Heusler HfAu2In, Mg_In defect, 1/8 substitution | SCAN+rVV10 | density of states within about 0.4 eV of the Fermi energy: 0.269 states/eV per atom